formula; space group; system; functional; remark; result
monoclinic CaNiSi₂; C2/c; -; r2SCAN+rVV10+SOC; -; density of states within about 0.4 eV of the Fermi energy 0.388 states/eV per atom
trigonal NbS₆Te₂W₃; P3m1; I_S defect (site 2 of 6), 1-in-18 replacement; r2SCAN+D3(BJ); -; density of states within about 0.4 eV of the Fermi energy 0.222 states/eV per atom
trigonal Ag₈CuIn₃; P3m1; neutral Vac_Ag defect (site 6 of 8), 48-atom supercell; DFT (r2SCAN); doubtful: the cells may differ in a second way, such as a distortion that only some of them made, so their differences needn't come from the stated change; density of states within about 0.4 eV of the Fermi energy 0.289 states/eV per atom
tetragonal AsSb₂Sn₃; I4/mmm; -; SCAN+rVV10; doubtful: it includes the strain energy of another functional's geometry; formation energy 0.0 eV/atom